First-principles data

Formula	Symmetry	Case	Functional	Remark	Result	expt.
titanium orthosilicate	P63mc	-	DFT (PBEsol)	-	formation energy per atom -2.96 eV atom⁻¹	-
cadmium zinc lead antimonide (CdZnPb2Sb4)	I-4	-	HSE06 hybrid DFT	-	calculated Eg 0.00 eV	-
HfZnAl2	I4/mmm	-	PBEsol+SOC	-	calculated Eg 0.00 eV	-
BiK2Mg2P	P4mm	-	r2SCAN meta-GGA	-	volume per atom 29.1 A^3/atom	-
intermetallic Pd2In3	P-3m1	uniaxially strained by -1% along [11-20]	DFT (PBEsol)	-	calculated Eg 0.00 eV	-
calcium molybdenum oxide (Ca3MoO6)	C2/m	-	DFT (PBEsol)	-	formation energy per atom -2.78 eV atom⁻¹	-
ordered PdIn0.5Ga0.5	Fm-3m	-	SCAN	-	mean density of states in a window of roughly ±0.2 eV centred on EF 0.364 states/eV per atom; average Fermi velocity 9.342 10⁵ m/s	-
AgIrS2	R-3m	-	HSE06 hybrid DFT	doubtful: two programs disagree under PBEsol	average nearest-neighbour interatomic distance 2.373 Å; unit cell dimension c 21.20 Å; mean bond length between the Ag site and its 2 nearest neighbours 2.381 Å	-
tin zinc sulfide (SnZnS2)	R3m	at 1 GPa	r2SCAN+rVV10	without LO-TO splitting	top zone-centre optical mode 363 cm⁻¹	-
Nb3Ni	Pm-3n	-	HSE06 hybrid DFT	-	lowest q = 0 optical phonon frequency ν_opt (minus sign if imaginary) 107.2 cm⁻¹	-
S5SeTaZr2	P3m1	-	DFT (PBEsol)	doubtful: it includes the strain energy of another functional's geometry	formation energy per atom -1.27 eV atom⁻¹	-
GaMnO8P2	C2	cell parameters taken from AlGaP2O8	HSE06 hybrid DFT	-	net magnetic moment μ 0.33 μ_B/atom	-
aluminum rhodium fluoride (AlRhF6)	R-3	-	r2SCAN+SOC	-	volume per atom 11.1 A^3/atom	-
intermetallic BaY3Al8	P3m1	-	DFT (PBEsol)	-	electrical resistivity at 300 K 52.9 μΩ-cm	-
intermetallic Pt2CoIn	P4/mmm	-	r2SCAN meta-GGA	-	lowest q = 0 optical phonon frequency ν_opt (minus sign if imaginary) 90.02 cm⁻¹	-
intermetallic TaMo6	R-3m	-	DFT (PBEsol)	-	lowest q = 0 optical phonon frequency ν_opt (minus sign if imaginary) 156.5 cm⁻¹	-
manganese cobalt germanide (MnCo2Ge)	Fm-3m	under biaxial strain of -1.5% in the (001) plane	r2SCAN+rVV10	-	mean density of states in a window of roughly ±0.2 eV centred on EF 0.307 states/eV per atom; average Fermi velocity 5.472 10⁵ m/s; spin polarization near EF 84.03 %; maximum site-projected spin moment 3.202 μB; strain energy 4.957 meV per atom; average in-plane normal stress (+ tensile, − compressive) -4.613 GPa	unstrained MnCo2Ge (Fm-3m): ordered moment 3.61 μB (for Mn, spin moment, neutron scattering)
Cl2HNa	Pnnm	-	DFT-LDA	-	volume per atom 19.1 A^3/atom	-
rubidium iridium sulfide (RbIrS2)	P-3m1	-	PET-MAD-S 1.6 (machine-learned potential)	-	formation energy per atom -0.83 eV atom⁻¹	-
sodium thallium indium fluoride (Na2TlInF6)	R3	shear strain of +1.5% between the [0001] and [11-20] directions	DFT (PBEsol)	-	total (electronic + ionic) dielectric constant 8.2	-
B5P3Sb2	R3m	under biaxial strain of +1% in the (0001) plane	r2SCAN meta-GGA	-	lowest q = 0 optical phonon frequency ν_opt (minus sign if imaginary) 83.77 cm⁻¹	-
ordered Sn0.5Si0.5O2	Cmmm	under biaxial strain of -4.5% in the (001) plane	QSGW	-	calculated direct gap Eg,dir 6.500 eV	-
HfMoS3Te	P3m1	+1.6% biaxial strain in the (0001) plane	HSE06 hybrid DFT	-	mean density of states in a window of roughly ±0.2 eV centred on EF 0.240 states/eV per atom	-
intermetallic TaPt2Ag	P4/mmm	-	r2SCAN meta-GGA	-	mean density of states in a window of roughly ±0.2 eV centred on EF 0.588 states/eV per atom; average Fermi velocity 4.397 10⁵ m/s; intraband plasma frequency ωp (isotropic average) 4.680 eV; free-carrier plasma energy in the ab plane 4.757 eV; c-axis Drude plasma frequency 4.522 eV; ρ × λ (directional average) 11.56 10⁻¹⁶ Ω m²	-
yttrium molybdenum germanide (YMoGe)	P4/nmm	-	rMS-RPBEl	-	net magnetic moment μ 0.09 μ_B/atom	-
BiGa2Sb	I-42d	-	r2SCAN+D4	doubtful: it includes the strain energy of another functional's geometry	formation energy per atom -0.10 eV atom⁻¹	-
cubic tantalum carbide	-	under biaxial strain of -1% in the (110) plane	r2SCAN meta-GGA	-	lowest q = 0 optical phonon frequency ν_opt (minus sign if imaginary) 541.4 cm⁻¹	-
intermetallic Mg2PtPd	P4/mmm	-	DFT (PBEsol)	-	compression modulus 121 GPa	-
zinc manganese phosphide (ZnMnP)	P4/nmm	-	r2SCAN meta-GGA	-	lowest q = 0 optical phonon frequency ν_opt (minus sign if imaginary) 98.43 cm⁻¹	-
cubic titanium carbide	-	+1.5% strain along [001], no Poisson relaxation	DFT (PBEsol)	-	lowest q = 0 optical phonon frequency ν_opt (minus sign if imaginary) 502.7 cm⁻¹; e-ph resistivity at room temperature (I ∥ ab) 13.04 μΩ-cm; phonon-limited electrical resistivity ρc at room temperature 13.83 μΩ-cm; electron-phonon mass enhancement parameter λ 0.205; electron mean free path (EMFP) at room temperature 20.25 nm	unstrained TiC (NaCl type, Fm-3m): resistivity 60 μΩ cm, resistivity 50 μΩ cm
C4Mo2SiZr	P3m1	-	optB86b-vdW	-	formation energy per atom 0.09 eV atom⁻¹	-
Mg2PdPtSi4Sr2	C222	under biaxial strain of +2.25% in the (100) plane	OFR2	-	mean density of states in a window of roughly ±0.2 eV centred on EF 0.324 states/eV per atom; strain energy 9.815 meV per atom; average in-plane normal stress (+ tensile, − compressive) 3.695 GPa	-